[DFT (LDA)] Co₂Pt, film, in (001) orientation,, about 11 Å thick: density of electronic states g(E) within roughly 0.2 eV on either side of the Fermi level = 1.455 states/eV per atom, highest spin magnetic moment among all atomic sites = 1.810 Bohr magnetons
[DFT (PBEsol)] CaScCuSe3 (space group P21/m), (001) surface, 16.9 Å film: electron affinity = 4.53 eV